{"compound": "the gas-phase reaction IrCp(CO)(SMe2) → IrCp(SMe2) + CO", "method": "ωB97M(2)//PBE0-D3(BJ)", "remark": "not checked against measurements; a ground state's spin is unsure", "bond dissociation enthalpy (BDE) at 298 K [kJ mol⁻¹]": 285.2}
{"compound": "amorphous indium gallium zinc oxide (In:Ga:Zn = 10:1:1 in atomic ratio) with interstitial oxygen", "system": "site whose q = 0 optimized structure is a peroxide, cation distances 2.23 and 2.25 Å (both In) for one O, 1.97 Å (Zn), 2.26 Å (In) and 2.41 Å (In) for the other", "method": "DFT-r2SCAN", "remark": "a learned potential made the glass; not checked against measurements, and a related check on crystals missed; a single hole may be bound too weakly; one site in one model", "effective electron–electron correlation energy U [eV]": -0.06}
{"compound": "La-substituted GaN in the layered hexagonal phase, kept flat, with La at 33.3% cation-site occupancy", "system": "pinned to the wurtzite polymorph's (0001) surface mesh, biaxial in-plane strain of +1%, cation disorder from a single Ga₃₂La₁₆N₄₈ SQS", "method": "DFT-PBEsol", "remark": "the same calculation in HSE06 missed its lab check", "calculated band gap (counting any defect levels) [eV]": 0.81}
{"compound": "low-density a-InGaZnO₄ (ρ = 5.24 g/cm³)", "system": "Zn atom (bonded to 4 O; 3.26 Å from the defect) at interstitial H (charge -1; as H on metal; nearest metals In at 1.7 Å, Ga at 2.7 Å, Zn at 3.0 Å, Zn at 3.3 Å and Ga at 3.5 Å)", "method": "DFT-r2SCAN", "remark": "such values missed their lab check; a learned potential made the glass; usually not the lowest form at this charge", "C_Q(⁶⁷Zn) [MHz]": 20.5, "EFG asymmetry parameter η": 0.73}
{"compound": "SiBr₂CH₃* dissociation to SiBrCH₃* + Br* over Si-terminated TiSi(210) (lattice constants b < c < a)", "method": "harmonic transition-state theory on RPBE//rev-vdW-DF2", "log10 of the forward rate coefficient in s⁻¹ at 200 °C": 12.0, "log10 of the forward rate coefficient in s⁻¹ at 300 °C": 12.2, "log10 of the forward rate coefficient in s⁻¹ at 400 °C": 12.3, "log10 of the reverse reaction rate per site in s⁻¹ at unit coverages and 300 °C": 10.9}
{"compound": "loss of one I atom from adsorbed CH₃I to the surface, forming CH₃* and I*, on Si-terminated NbSi₂(101̄2)", "method": "RPBE//rev-vdW-DF2", "activation energy from the adsorbed reactant [eV]": 0.88, "transition-state energy relative to the gas-phase reactant [eV]": 0.80}
{"compound": "hydroxylated monoclinic HfO2(-111), with 2.3 terminal OH and 2.3 bridging OH per nm²", "system": "surface Hf atom (bonded to 6 O, and to S of the adsorbate; 1.8 Å below the adsorbate-free surface's top heavy atom) beside intact adsorbed BuSH, coverage 0.76 per nm²", "method": "PBEsol ΔSCF on r²SCAN+rVV10 geometries", "remark": "its lab check passed, but had no case like this; less sure for a transition metal in a compound", "XPS chemical shift of Hf 4f7/2 from the substrate component [eV]": 0.06}
{"compound": "elementary step MoI₂* → MoI* + I* on Si-terminated MoSi₂(101̄1) (hexagonal phase)", "method": "optB88-vdW//rev-vdW-DF2", "remark": "the same calculation in rev-vdW-DF2 missed its lab check; the surface itself rearranges", "activation energy from the adsorbed reactant [eV]": 0.25}
{"compound": "substitutional F at the O site in amorphous Ga₂O₃", "system": "Ga–O bond distances of 1.83, 1.90 and 1.93 Å at this oxygen site before the defect is introduced", "method": "HISS", "remark": "a learned potential made the glass; not checked against measurements; one site in one model", "reaction energy ΔE for V_O (charge 0) + ½F₂ → filled site (charge +1) with E_F at the conduction band minimum (negative if favourable) [eV]": -3.39, "reaction energy ΔE for V_O (charge +2) + ½F₂ → filled site (charge +1) with E_F at the conduction band minimum (negative if favourable) [eV]": -6.17}
{"compound": "the gas-phase dissociation GaF2Br⁺ → GaF2⁺ + Br", "method": "ωB97M-V//ωB97X-D3(BJ)", "remark": "not checked against measurements", "reaction energy for dissociation at 0 K [eV]": 1.41}
{"compound": "tBuOH adsorbed on bare NiSi(010), in the setting Pnma, whose b is the shortest axis", "system": "coverage 0.89 per nm², intact", "method": "rev-vdW-DF2", "remark": "not checked against measurements; the thin slab distorts; the surface is metastable, as it has a lower form", "E_ad (negative values indicate attraction to the surface) [eV]": -1.10}
{"compound": "fragmentation of surface-bound MoO(NH)Cl₂ into surface-bound MoOCl₂ and NH on the (001) face of beta-Mo₂N terminated by molybdenum and nitrogen", "method": "harmonic transition-state theory on r²SCAN+rVV10//rev-vdW-DF2", "remark": "the same calculation in rev-vdW-DF2 missed its lab check on barriers", "log10 of the forward rate coefficient in s⁻¹ at 200 °C": -2.7, "log10 of the forward rate coefficient in s⁻¹ at 300 °C": 0.0, "log10 of the forward rate coefficient in s⁻¹ at 400 °C": 1.9, "log10 of the reverse reaction rate per site in s⁻¹ at unit coverages and 300 °C": 4.2}
{"compound": "4H-SiC", "space_group": "P63mc", "system": "Fe on Si's site, 4H polytype, charge 0, spin 2, on the hexagonal site of Si, about Cs symmetry, nucleus: C with 3 Si at 1.87 to 1.90 Å and 1 Fe at 1.98 Å, 1.98 Å from the atom with the most spin, mean of 2 alike", "method": "DFT-HSE06", "¹³C hyperfine tensor eigenvalue with the smallest absolute value [MHz]": -0.74, "middle principal component of the carbon-13 HFC tensor (ordered by magnitude) [MHz]": -2.40, "¹³C hyperfine tensor eigenvalue with the largest absolute value [MHz]": -11.2, "core polarisation term of the ¹³C isotropic HFCC [MHz]": 3.18}
{"compound": "interstitial H near the SiO₂/4H-SiC interfaces on both polar faces", "system": "4.1 Å into the amorphous SiO2 from interface 2, the C face, (000-1), of 4H-SiC against SiO2, bonded to 1 O at charge +1, bonded to 1 Si at charge -1", "method": "DFT-HSE06", "remark": "one site in one model; this method missed its lab check", "isotropic H-1 hyperfine coupling constant of the atom with the largest spin density, charge state 0 [MHz]": 1461.8}
{"compound": "α-quartz SiO₂", "space_group": "No. 154", "system": "Hᵢ-Ge_{Si} complex, charge +1, C1 symmetry, local vibrational mode: the highest of 2, mainly a stretch of O-H", "method": "DFT-r2SCAN", "remark": "rough, as the stretch pulls hard on its neighbours", "mode frequency (harmonic) [cm^-1]": 3233, "vibrational wavenumber in the harmonic approximation using a cell with 72 sites and a single k point [cm^-1]": 3381, "harmonic vibrational frequency of the deuterated defect (H → D) [cm^-1]": 2359, "ω_harm (¹⁶O→¹⁸O, one O at 0.99 Å from defect H) [cm^-1]": 3222}
{"compound": "cubic Y₂O₃", "system": "B_{O} defect", "method": "DFT-HSE06", "remark": "the host's gap may be too narrow", "E(0/-1) - E_VBM [eV]": 4.40, "E_CBM - E(0/-1) [eV]": 1.25}
{"compound": "clean (1̄11) surface of monoclinic ZrO₂", "system": "ordered monolayer of the amine C12H27N (R-NH2 → RNH2*, R = dodecyl), 4.51 × 10¹⁴ molecules/cm², 2 per cell", "method": "rev-vdW-DF2", "remark": "this kind of calculation missed its lab check", "monolayer thickness d between the uppermost atoms of the uncoated substrate and of the molecules, neglecting H [Å]": 13.3}
{"compound": "added oxygen atom in amorphous Ta₅₀Si₂₀N₃₀", "system": "in one cell, at the highest saddle of the easiest endless path, with nearby atoms Si 1.75, Ta 2.05, Ta 2.19, Ta 2.21 Å away", "method": "DFT-r2SCAN", "remark": "a learned potential made the glass", "O Bader charge [e]": -1.48, "approximate partial atomic volume of oxygen [Å^3]": 6.5, "displacement of the most displaced host atom (Si) [Å]": 0.37}
{"compound": "one Zr atom on free-standing pristine monolayer 1H-MoS2", "method": "RPBE on r²SCAN+rVV10 geometries", "remark": "the same calculation in r2SCAN+rVV10 missed its lab check; a lower state that displaces an atom of the sheet isn't counted", "adsorption energy at the most stable site, relative to the isolated atom (positive = bound) [eV]": 2.52}
{"compound": "clean Ru(0001)", "system": "reaction [C4H9S]* + HfCp(OMe)3 → OMe* + [C4H9S]Hf(C5H5)(OMe)2 (HfCp(OMe)3 = (cyclopentadienyl)trimethoxohafnium) at a full inhibitor layer of butanethiol (bound by BuSH → C4H9S* + ½ H2; 5.7 per nm²), less one molecule per cell,, 1.57 nm² slab cell, gas phase at 10 Pa", "method": "transition-state theory on rev-vdW-DF2//r²SCAN+rVV10", "remark": "not checked against measurements; from a constrained structure, not a true saddle; the true top may be higher; with estimated vibrations", "lg(k/s⁻¹) for the reaction starting from the adsorbed state, 250 °C": -21.1}
{"compound": "hole-induced peroxide defect (self-trapped holes, net charge +2) in amorphous In-Ga-Zn oxide of atomic ratio In:Ga:Zn = 3:2:1", "system": "on atoms within a few Å of an O site at the top of the valence band, originally bonded to Ga at 2.01 Å, In at 2.12 Å, In at 2.12 Å, Zn at 2.15 Å", "method": "DFT-r2SCAN", "remark": "a learned potential made the glass; not checked against measurements, and a related check on crystals missed; one site in one model; the holes would rather be in the valence band", "E_CBM - E(+2/0) [eV]": 1.53, "E(+2/0) - E_VBM [eV]": -0.21}
{"compound": "clean (110) surface of RuAl", "system": "surface Al atom (bonded to 6 Ru and 4 Al, and to N of the adsorbate; level with the adsorbate-free surface's top heavy atom) beside intact adsorbed pyrrole, surface coverage 1.00 nm⁻²", "method": "r²SCAN on r²SCAN+rVV10 geometries", "ground-state Bader charge of Al [e]": 1.98, "Bader charge of Al with the core hole (hole charge included) [e]": 0.74}
{"compound": "Mn-substituted polar orthorhombic Hf₀.₅Zr₀.₅O₂ with Mn on 3.12% of cation sites and 1.56% of the O sites vacant to compensate it", "system": "fully relaxed Zr₁₆Hf₁₅MnO₆₃ supercell, one special quasi-random structure", "method": "DFT-PBEsol", "remark": "not checked against measurements", "calculated band gap (counting any defect levels) [eV]": 1.47}
{"compound": "an O vacancy near the interface of Si4O5N2 on Si(001)", "system": "3.4 Å into the amorphous Si4O5N2 from interface 2, at a site bonded to 2 Si", "method": "HISS", "remark": "one site in one model; shallow levels aren't counted", "most stable charge state over the full Si bandgap [e]": 0.00}